Computed values

With optB88-vdW, we obtain for tungsten replacing titanium in D022 TiAl3 (I4/mmm, no. 139) (1/9 substitution) (remark: doubtful: it includes the strain energy of another functional's geometry) a substitution energy E_sub of 0.82 eV.
With GGA-PBEsol, we obtain for gold replacing copper in Ta2CuAl5 (P4/mmm, no. 123) (1/4 substitution) a substitution energy E_sub of 0.11 eV.
Calculations on cadmium replacing titanium in TiCoSi (P-62m, no. 189) (1/9 substitution) with DFT-LDA (remark: doubtful: it includes the strain energy of another functional's geometry) yield a substitution energy E_sub of 3.03 eV.
Calculations on antimony replacing selenium (site 1 of 5) in ordered CdSe0.625Te0.375 (Pm, no. 6) (1/10 substitution) with r²SCAN yield a substitution energy E_sub of 2.32 eV.
Calculations on indium replacing cadmium (next to 2 S and 2 Se) in ordered CdS0.75Se0.25 (P-4m2, no. 115) (1/16 substitution) with PET-OMat-S+D3(BJ) (machine-learned potential) yield a substitution energy E_sub of 0.30 eV.
Calculations on scandium replacing calcium in CaTiNbIr2 (I-4m2, no. 119) (1/5 substitution) with r2SCAN+SOC (remark: doubtful: it includes the strain energy of another functional's geometry) yield a substitution energy E_sub of 0.03 eV.
With HSE, we obtain for manganese replacing nickel (11-fold site) in Ni2Ge (P63/mmc, no. 194) (1/24 substitution) (remark: doubtful) a substitution energy E_sub of 0.93 eV.
Calculations on silicon replacing arsenic (site 2 of 3) in SrPt4As6 (C2/c, no. 15) (1/24 substitution) with PET-OMat-S+D3(BJ) (machine-learned potential) yield a substitution energy E_sub of 0.26 eV.
With SCAN, we obtain for osmium replacing rhenium (site 2 of 3) in Cs4Re6Se13 (C2/c, no. 15) (1/12 substitution) (remark: doubtful: it includes the strain energy of another functional's geometry) a substitution energy E_sub of 1.23 eV.
Calculations on silicon replacing antimony (site 3 of 4) in ordered In0.6Al0.4As0.2Sb0.8 (C2, no. 5) (1/12 substitution) with DFT-LDA (remark: doubtful: it includes the strain energy of another functional's geometry) yield a substitution energy E_sub of 1.16 eV.
Calculations on zirconium replacing hafnium in ScHfPt4Al2 (P-6m2, no. 187) (1/4 substitution) with GGA-PBEsol yield a substitution energy E_sub of 0.03 eV.
Calculations on Mn substituting for Ru in Ba3Ru2NiO9 (P-3m1) (1 in 4) with r²SCAN (remark: not the ground state) yield a substitution energy E_sub of -1.54 eV.
With rVV10, we obtain for iridium replacing lead in β-PbO (Pbcm, no. 57) (1/16 substitution) a substitution energy E_sub of 3.47 eV.
With HSE, we obtain for sodium replacing strontium in SrAl4O7 (C2/c, no. 15) (1/4 substitution) a substitution energy E_sub of 5.50 eV.
Calculations on lithium replacing palladium (next to 4 Ag and 8 Pd) in Pd4Ag (C2/m, no. 12) (1/28 substitution) with MACE-MPA-0 (machine-learned potential) yield a substitution energy E_sub of -1.04 eV.
With HSE, we obtain for bismuth replacing tin in Y2SnTe4 (P-1, no. 2) (1/5 substitution) (remark: doubtful: the cell isn't fully relaxed) a substitution energy E_sub of 0.92 eV.
Calculations on zirconium replacing titanium in TiRuAl2 (F-43m, no. 216) (1/16 substitution) with LAK (remark: doubtful: it includes the strain energy of another functional's geometry) yield a substitution energy E_sub of 0.42 eV.
With DFT-LDA, we obtain for indium replacing gallium (site 4 of 4) in ordered GaSe0.25S0.75 (C2/m, no. 12) (1/24 substitution) (remark: doubtful: it includes the strain energy of another functional's geometry) a substitution energy E_sub of 0.30 eV.
Calculations on manganese replacing nickel in MgRh2NiN (P4/mmm, no. 123) (1/6 substitution) with GGA-PBEsol yield a substitution energy E_sub of -0.45 eV.
Calculations on Cs substituting for Ba in BaAg3In4 (P4/mmm) (1 in 4) with optPBE-vdW yield a substitution energy E_sub of 1.42 eV.
Calculations on bromine replacing phosphorus in 2H-GaP (1/18 substitution) with DFT-LDA (remark: doubtful: it includes the strain energy of another functional's geometry) yield a substitution energy E_sub of 1.78 eV.
With r²SCAN, we obtain for gallium replacing platinum in PtPdCuSn (I-4m2, no. 119) (1/8 substitution) a substitution energy E_sub of 1.39 eV.
Calculations on zinc replacing copper (next to 2 Ag and 10 Cu) in NiAg2Cu5 (Pmmm, no. 47) (1/20 substitution) with GGA-PBEsol yield a substitution energy E_sub of -0.39 eV.
With PBEsol+D3, we obtain for Ge substituting for In (site 2 of 2) in In3Al2As5 (I-4m2) (1 in 9) (remark: doubtful: it includes the strain energy of another functional's geometry) a substitution energy E_sub of 1.04 eV.